| formula | system | functional | remark | result |
|---|---|---|---|---|
| bare W(110) | MoCl5 adsorbed on a full inhibitor layer of diethyl disulfide (bound by Et2S2 → 2 C2H5S*; 2.7 per nm²), less one molecule per cell,, 1.48 nm² cell | transition-state theory on r2SCAN+rVV10 | not checked against measurements; the inhibitors move aside, over an unknown barrier; with estimated vibrations | Arrhenius activation energy of molecular desorption (400 °C) 6.74 eV; log10 of the prefactor of molecular desorption in s⁻¹ (400 °C) 18.7; log10 of the rate constant of molecular desorption in s⁻¹ (250 °C) -46.2; log10 of the rate constant of molecular desorption in s⁻¹ (400 °C) -31.8; log10 of the rate constant of molecular desorption in s⁻¹ (550 °C) -22.6 |
| amorphous SiO2 surface with an OH density of 4.1 nm⁻² | MoCl5 adsorbed on a full inhibitor layer of benzotriazole (bound by benzotriazole + OH* → C6H4N3* + H2O; 2.1 per nm²), surface cell area 1.45 nm² | transition-state theory on rev-vdW-DF2//r2SCAN+rVV10 | not checked against measurements; one patch of a glass that a learned potential made; the slab has a lower form; with estimated vibrations | Arrhenius activation energy of molecular desorption (400 °C) 0.80 eV; log10 of the rate constant of molecular desorption in s⁻¹ (250 °C) 10.1; log10 of the rate constant of molecular desorption in s⁻¹ (400 °C) 11.9; log10 of the rate constant of molecular desorption in s⁻¹ (550 °C) 12.9 |
| amorphous Al2O3 with 7.2 OH per nm² | MoCl5 adsorbed on a full inhibitor layer of butyl(dimethylamino)dimethylsilane (bound by SiMe2(nBu)(NMe2) + H* → SiC6H15* + C2H7N; 2.7 per nm²), 1.11 nm² cell | transition-state theory on r2SCAN+rVV10 | not checked against measurements; one patch of a glass that a learned potential made; the slab has a lower form; with estimated vibrations | Arrhenius activation energy of molecular desorption (400 °C) 0.50 eV; log10 of the prefactor of molecular desorption in s⁻¹ (400 °C) 16.5; log10 of the rate constant of molecular desorption in s⁻¹ (250 °C) 11.7; log10 of the rate constant of molecular desorption in s⁻¹ (400 °C) 12.8 |
| amorphous HfO2 with 6.7 OH per nm² | tetrakis(tert-butoxo)hafnium adsorbed on a full inhibitor layer of butanethiol (bound by BuSH + OH* → C4H9S* + H2O; 3.3 per nm²), 1.19 nm² cell | transition-state theory on r2SCAN+rVV10 | not checked against measurements; crowded by its periodic images; one patch of a glass that a learned potential made; with estimated vibrations | Arrhenius activation energy of molecular desorption (250 °C) 0.94 eV; log10 of the prefactor of molecular desorption in s⁻¹ (250 °C) 20.8; log10 of the rate constant of molecular desorption in s⁻¹ (150 °C) 9.6; log10 of the rate constant of molecular desorption in s⁻¹ (250 °C) 11.7 |
| a-Si3N4 with an areal density of 4.3 per nm² for NH2 and 4.3 per nm² for NH | diethyl disulfide adsorbed, surface cell area 1.16 nm² | transition-state theory on HSE06-D3(BJ)//r2SCAN+rVV10 | not checked against measurements; one patch of a glass that a learned potential made; the slab has a lower form | Arrhenius activation energy of molecular desorption (250 °C) 0.78 eV; log10 of the rate constant of molecular desorption in s⁻¹ (150 °C) 7.7; log10 of the rate constant of molecular desorption in s⁻¹ (250 °C) 9.5; log10 of the rate constant of molecular desorption in s⁻¹ (350 °C) 10.7; log10 of the rate constant of molecular desorption in s⁻¹ (450 °C) 11.5 |
| amorphous Ta2O5 at a coverage of 4.7 OH/nm² after conversion of one O-H* site to O-Ru(EtCp)* by Ru(EtCp)₂ with release of EtCpH | H2 adsorbed, surface cell area 1.27 nm² | transition-state theory on HSE06-D3(BJ)//r2SCAN+rVV10 | not checked against measurements; one patch of a glass that a learned potential made; the adsorbed molecule has a nearly broken bond; the slab has a lower form | Arrhenius activation energy of molecular desorption (250 °C) 0.44 eV; log10 of the rate constant of molecular desorption in s⁻¹ (150 °C) 10.3; log10 of the rate constant of molecular desorption in s⁻¹ (250 °C) 11.3; log10 of the rate constant of molecular desorption in s⁻¹ (350 °C) 12.0; log10 of the rate constant of molecular desorption in s⁻¹ (450 °C) 12.5 |
| TiN (100), bare | MoO2Cl2 adsorbed on a full inhibitor layer of 1-hexyne (bound by BuCCH → C6H9* + ½ H2; 5.6 per nm²), less one molecule per cell,, surface cell area 1.78 nm² | transition-state theory on r2SCAN+rVV10 | not checked against measurements; it binds more strongly between the inhibitors; with estimated vibrations | Arrhenius activation energy of molecular desorption (400 °C) 0.54 eV; log10 of the prefactor of molecular desorption in s⁻¹ (400 °C) 16.4; log10 of the rate constant of molecular desorption in s⁻¹ (250 °C) 11.2; log10 of the rate constant of molecular desorption in s⁻¹ (400 °C) 12.4; log10 of the rate constant of molecular desorption in s⁻¹ (550 °C) 13.1 |
| Ru(0001) (clean surface) | RuO4 adsorbed on a full inhibitor layer of HCOOH (bound by HCOOH → CHO2* + ½ H2; 7.6 per nm²), surface cell area 1.57 nm² | transition-state theory on optB88-vdW//r2SCAN+rVV10 | not checked against measurements; with estimated vibrations | Arrhenius activation energy of molecular desorption (250 °C) 1.18 eV; log10 of the rate constant of molecular desorption in s⁻¹ (150 °C) 3.1; log10 of the rate constant of molecular desorption in s⁻¹ (250 °C) 5.8; log10 of the rate constant of molecular desorption in s⁻¹ (350 °C) 7.6 |
| Cu(111) (clean surface) | bis(cyclopentadienyl)cobalt adsorbed on a full inhibitor layer of aniline (bound by aniline → C6H6N* + ½ H2; 5.4 per nm²), less one molecule per cell,, surface cell area 1.48 nm² | transition-state theory on r2SCAN+rVV10 | not checked against measurements; with estimated vibrations | Arrhenius activation energy of molecular desorption (250 °C) 0.64 eV; log10 of the prefactor of molecular desorption in s⁻¹ (250 °C) 16.5; log10 of the rate constant of molecular desorption in s⁻¹ (150 °C) 8.9; log10 of the rate constant of molecular desorption in s⁻¹ (250 °C) 10.3; log10 of the rate constant of molecular desorption in s⁻¹ (350 °C) 11.3 |
| bare C54-TiSi2(001) | tricarbonyl(trimethylenemethane)ruthenium adsorbed on a full inhibitor layer of butylphosphonic acid (bound by BuPO3H2 → PC4H10O3* + H*; 3.8 per nm²), 1.57 nm² cell | transition-state theory on optB88-vdW//r2SCAN+rVV10 | not checked against measurements; the slab has a lower form; with estimated vibrations | Arrhenius activation energy of molecular desorption (250 °C) 0.83 eV; log10 of the rate constant of molecular desorption in s⁻¹ (150 °C) 7.6; log10 of the rate constant of molecular desorption in s⁻¹ (250 °C) 9.5; log10 of the rate constant of molecular desorption in s⁻¹ (350 °C) 10.8 |
| Mo(110) (clean surface) | triethylaluminium adsorbed on a full inhibitor layer of aniline (bound by aniline → C6H6N* + ½ H2; 2.6 per nm²), surface cell area 1.54 nm² | transition-state theory on r2SCAN+rVV10 | not checked against measurements; with estimated vibrations | Arrhenius activation energy of molecular desorption (250 °C) 1.19 eV; log10 of the prefactor of molecular desorption in s⁻¹ (250 °C) 19.9; log10 of the rate constant of molecular desorption in s⁻¹ (150 °C) 5.7; log10 of the rate constant of molecular desorption in s⁻¹ (250 °C) 8.4; log10 of the rate constant of molecular desorption in s⁻¹ (350 °C) 10.3 |